Q: What does DD-PBE0 on HSE06 geometries give for substitutional carbon on the oxygen site adjacent to substitutional magnesium on the hafnium site in baddeleyite-type hafnium dioxide (charge 0, spin 1, on the O site with 3 Hf at a mean 2.08 Å, about C1 symmetry, nucleus: Mg with 6 O at 1.99 to 2.31 Å and 1 C at 2.36 Å, part of the defect, 2.36 Å from the atom with the most spin) (remark: the ground state is unsure)?
A: The net spin on the atom (in its Voronoi cell) is 0.025 electrons.

Task: estimate the PBEsol on HSE06 geometries result for carbon on the silicon site adjacent to substitutional magnesium on the silicon site in 4H-carborundum (4H polytype, charge -1, spin 1/2, on the quasi-cubic site of Si and the quasi-cubic site of Si, about C1 symmetry, nucleus: Si with 4 C at 1.86 to 1.93 Å, 1.93 Å from the atom with the most spin, mean of 2 alike).
Answer: net spin on the atom (in its Voronoi cell) 0.009 electrons